According to r2SCAN+rVV10 with HSE06 band edges, Fm-3m HfO2(110) on Fm-3m Na2Te(110) has a hole barrier from HfO2 into Na2Te of -1.85 eV and an electron barrier from Na2Te into HfO2 of 0.86 eV.